Calculated properties

When amorphous SiOCN with 11% H and one added Ni atom (q = 0, mean over supercells) is calculated with PBEsol on r2SCAN geometries (remark: not checked against measurements; the glass is a bond-switching model; a lower path may be missing), the barrier to migrate 10 Å from its lowest site is 2.43 eV. We ran r2SCAN+rVV10 on Pca2₁ Hf0.25Zr0.75O2 with 3.12% Ge on the cation sites (mechanically free, single SQS configuration Zr24Hf7GeO64, uniform polarization flip, spacer layers turn polar and polar layers turn into spacers) (remark: another path to the same state is lower) and found that its volume per cation site (at the transition state) is 35.88 Å³ and its computed band gap (at the transition state) is 4.7 eV.